compound & system & method & remark & ¹⁷O quadrupole coupling C_Q (eQV_zz/h) [MHz] \\
\hline
low-density amorphous InGaZnO$_{4}$ (5.24 g/cm³) & O atom (bonded to 1 In and 2 Zn; 3.92 Å from the defect) at interstitial H (charge +1; as a hydroxyl; nearest metals In at 2.6 Å, In at 2.7 Å, In at 2.7 Å, Zn at 2.7 Å and Zn at 3.6 Å) & HSE06 on r2SCAN geometries & such values missed their lab check; a learned potential made the glass & -4.99 \\